Calculations on *MoBr3 → *MoBr2 + *Br over Mo(111) with RPBE//rev-vdW-DF2 (remark: the saddle is mainly another motion than the bond's breaking) yield an activation barrier from the adsorbed reactant of 0.04 eV.
With optB88-vdW//rev-vdW-DF2, we obtain for the elementary step *HfNCl → *HfN + *Cl over Hf/N-terminated HfN(100) (remark: the same calculation in rev-vdW-DF2 missed its lab check; the program warned about an electronic state) an activation barrier from the adsorbed reactant of 0.63 eV.
Calculations on the surface reaction MoO(OH)Cl2(ads) → MoO2Cl2(ads) + H(ads) on the Mo/N-terminated (001) plane of β-Mo2N with rev-vdW-DF2 (remark: this method missed its lab check) yield an activation barrier from the adsorbed reactant of 1.03 eV.
Calculations on C2H5(ads) → CH3CH(ads) + H(ads) on Al3Sc(111) with mixed Al/Sc termination with r2SCAN+rVV10//rev-vdW-DF2 (remark: the same calculation in rev-vdW-DF2 missed its lab check) yield an activation barrier from the adsorbed reactant of 0.94 eV.
Calculations on the elementary step SiH3OC(CH3)(CHC(CH3)(O))(ads) → acac(ads) + SiH3(ads) on the Ni(111) surface (acac: acetylacetonate) with r2SCAN+rVV10//rev-vdW-DF2 (remark: the same calculation in rev-vdW-DF2 missed its lab check; a lower, chelated state may have been missed; the path may rise further; it probably has a faster way to split; only an estimate, as no saddle converged) yield an activation barrier from the adsorbed reactant of 0.12 eV.
With r2SCAN+rVV10//rev-vdW-DF2, we obtain for IrCl2* ⟶ IrCl* + Cl* at the Si-terminated (011) facet of IrSi (lattice constants b < a < c) (remark: the same calculation in rev-vdW-DF2 missed its lab check; the saddle has no imaginary mode on a rigid slab) an activation barrier from the adsorbed reactant of 0.09 eV.
Calculations on the reaction SiBrI* → SiI* + Br* on Si-terminated tetragonal MoSi2(112) with rev-vdW-DF2 (remark: this method missed its lab check) yield an activation barrier from the adsorbed reactant of 0.16 eV.
With r2SCAN+rVV10//rev-vdW-DF2, we obtain for the RhO(CH2CHCH2)* fragmentation step giving RhO* + CH2CHCH2* on an Rh(111) slab (remark: the same calculation in rev-vdW-DF2 missed its lab check; the slab's lower magnetic state isn't used) an activation barrier from the adsorbed reactant of 0.68 eV.
Calculations on RuO3(ads) → RuO2(ads) + O(ads) on Ru(0001) at a C precoverage of 3.9 nm⁻² (1.02 nm² cell) with rev-vdW-DF2 (remark: this method missed its lab check on clean surfaces' barriers; the layer rearranges into a higher form than its reference, and a lower one may exist; an adsorbed state may be short-lived; the search may have missed a lower arrangement of the layer) yield an activation barrier from the adsorbed reactant of 0.11 eV.
Calculations on SiCl3OC(CH3)(CHC(CH3)(O))* → SiCl2OC(CH3)(CHC(CH3)(O))* + Cl* on Ni/Si-terminated NiSi(111) with rev-vdW-DF2 (remark: this method missed its lab check; a lower, chelated state may have been missed; the saddle is mainly another motion than the bond's breaking) yield an activation barrier from the adsorbed reactant of 0.91 eV.
Calculations on the reaction Ir(C2H4)2* → Ir(C2H4)* + C2H4* on Ir(211) with RPBE//rev-vdW-DF2 yield an activation barrier from the adsorbed reactant of 0.13 eV.
Calculations on CH4_ad → CH3_ad + H_ad on Al-terminated γ-TiAl (110) with RPBE//rev-vdW-DF2 yield an activation barrier from the adsorbed reactant of 1.77 eV and an energy of the transition state relative to the gas-phase reactant of 1.81 eV.
With rev-vdW-DF2, we obtain for surface decomposition of HN(CH3)2* to N(CH3)2* + H* on the Al termination of RuAl(100) (remark: this method missed its lab check) an activation barrier from the adsorbed reactant of 0.97 eV and an energy of the transition state relative to the gas-phase reactant of -0.17 eV.
With rev-vdW-DF2, we obtain for the reaction Al(N(CH3)2)Cl2* → AlCl2* + N(CH3)2* on Al/Rh-terminated RhAl(110) (remark: this method missed its lab check) an activation barrier from the adsorbed reactant of 0.71 eV and an energy of the transition state relative to the gas-phase reactant of -1.66 eV.
With r2SCAN+rVV10//rev-vdW-DF2, we obtain for the reaction CH3CH* → CH3* + CH* on N/Ti-terminated TiN(100) (remark: the same calculation in rev-vdW-DF2 missed its lab check) an activation barrier from the adsorbed reactant of 1.37 eV.
Calculations on the reaction O2* → 2 O* on Si-terminated MnP-type RhSi(011) (axes b < a < c) with rev-vdW-DF2 (remark: this method missed its lab check; it probably has a faster way to split) yield an activation barrier from the adsorbed reactant of 0.00 eV and an energy of the transition state relative to the gas-phase reactant of -2.20 eV.
With r2SCAN+rVV10//rev-vdW-DF2, we obtain for CH(ads) → C(ads) + H(ads) on CoSi(100) with Co/Si termination (remark: the same calculation in rev-vdW-DF2 missed its lab check; the slab's lower magnetic state isn't used) an activation barrier from the adsorbed reactant of 2.02 eV.
Calculations on the reaction SiBr3CH3* → SiBr3* + CH3* on W(110) with r2SCAN+rVV10//rev-vdW-DF2 (remark: the same calculation in rev-vdW-DF2 missed its lab check; the path may rise further; only an estimate, as no saddle converged; further bonds break past the saddle) yield an activation barrier from the adsorbed reactant of 0.16 eV and an energy of the transition state relative to the gas-phase reactant of -0.93 eV.
Calculations on Ta(NH2)F5* → Ta(NH2)F4* + F* on the N-terminated ε-TaN(10-11) surface with optB88-vdW//rev-vdW-DF2 (remark: the same calculation in rev-vdW-DF2 missed its lab check; a bond is so stretched that an adsorbate may be little more than its pieces; the path may not begin at the reactant's pose; the saddle is mainly another motion than the bond's breaking) yield an activation barrier from the adsorbed reactant of 0.14 eV.
Calculations on the reaction SiHCl2* → SiHCl* + Cl* on Si-terminated Mo3Si(110) with r2SCAN+rVV10//rev-vdW-DF2 (remark: the same calculation in rev-vdW-DF2 missed its lab check) yield an activation barrier from the adsorbed reactant of 0.18 eV.
Calculations on *CH3CH(CH)NC(CH3)O → *CH3CH(C)NC(CH3)O + *H over Co(0001) with RPBE//rev-vdW-DF2 yield an activation barrier from the adsorbed reactant of 0.51 eV.
With optB88-vdW//rev-vdW-DF2, we obtain for the reaction SiH2SiH2* → 2 SiH2* on Si-terminated C54-TiSi2(111) (remark: the same calculation in rev-vdW-DF2 missed its lab check; the saddle has no imaginary mode on a rigid slab) an activation barrier from the adsorbed reactant of 0.53 eV.
Calculations on the reaction Cu(hfac)(vtms)* → Cu(vtms)* + hfac* on Cu(111) (hfac: hexafluoroacetylacetonate, vtms: vinyltrimethylsilane, SiC5H12) with RPBE//rev-vdW-DF2 (remark: the reactant is unbound in this method, so this means little; the top lies below the separated reactants or products) yield an activation barrier from the adsorbed reactant of 0.02 eV.
Calculations on dissociative splitting of H2(ads) to 2 H(ads) over Al-terminated Al3Ti (110) with optB88-vdW//rev-vdW-DF2 (remark: the same calculation in rev-vdW-DF2 missed its lab check; DFT didn't follow the whole path) yield an activation barrier from the adsorbed reactant of 0.47 eV and an energy of the transition state relative to the gas-phase reactant of 0.41 eV.